DFT results

Q: What does DFT-r2SCAN give for tetragonal Au2ZnIn (space group P4mm)?
A: The shortest Au–Zn bond length is 2.67 Å and the shortest Au–In bond length is 2.70 Å.